First-principles data

| formula | space group | system | functional | remark | result |
|---|---|---|---|---|---|
| Cs2SnCl4IBr | I4mm | - | TM | - | E_f -1.60 eV/atom |
| orthorhombic ZrTiPbO2 | Cmcm | - | DFT-r2SCAN | - | average distance from Ti to its 4 nearest neighbors 2.085 angstrom |
| tetragonal TaNbCo2Ge2 | P-4m2 | - | RPA@r2SCAN | - | ΔE_mix vs. F-43m NbCoGe and F-43m TaCoGe -4.575 meV atom⁻¹ |
| NaIn2GaI4 | P2/m | - | DFT-HSE06 | - | computed Eg 1.87 eV |
| Cd3HgZn2Te6 | P3m1 | - | DFT-r2SCAN | - | average volume per atom 33.0 A^3/atom |
| kotulskite (PdTe) | - | - | DFT (LDA) | - | D(E) averaged from about 0.2 eV below to about 0.2 eV above EF 0.495 states/eV per atom; mean magnitude of the group velocity on the Fermi surface 5.971 10⁵ m/s |
| orthorhombic CaGaSi | Pmmm | - | r2SCAN+SOC | - | D(E) averaged from about 0.2 eV below to about 0.2 eV above EF 0.312 states/eV per atom |
| monoclinic GaSeBr | P2_1/m | - | SCAN | - | me* 0.36 mₑ |
| rhombohedral CsNa2InCl6 | R3 | - | r2SCAN+rVV10+SOC | doubtful | hole conductivity effective mass (directional harmonic mean) 2.469 mₑ |
| cubic Si4C3Ge | P-43m | - | DFT-r2SCAN | - | average volume per atom 12.6 A^3/atom |
| monoclinic SnTiO3 | P2_1/m | - | DFT (LDA) | - | hole conductivity effective mass (directional harmonic mean) 1.360 mₑ |
| monoclinic PbSn2ZnS4 | Cm | - | DFT (LDA) | - | average volume per atom 23.2 A^3/atom |
| trigonal HgMnSeTe | P3m1 | - | DFT (LDA) | not the ground state | total magnetic moment per atom 1.23 μB per atom |
| CuAu-I-type PtMn | - | (110) in-plane biaxial strain of +2.25% | LDA (VWN) | - | total magnetic moment per atom 0.00 μB per atom |
| orthorhombic NiAsTe | Pmn2_1 | - | SevenNet-l3i5 (machine-learned potential) | - | lowest Γ-point phonon frequency excluding acoustic modes (imaginary reported as negative) 77.87 cm⁻¹ |
| tetragonal In2SnS | I-42d | (001) in-plane biaxial strain of -1.5% | DFT-r2SCAN | - | total energy per atom referenced to zero strain 2.289 meV atom⁻¹; average in-plane normal stress (+ tensile, − compressive) -0.819 GPa |